Calculated properties

Q: What does DFT (r2SCAN) give for Sr6Cr5PtO18 (space group P3m1)?
A: The maximum atom-resolved spin moment is 2.650 μ_B.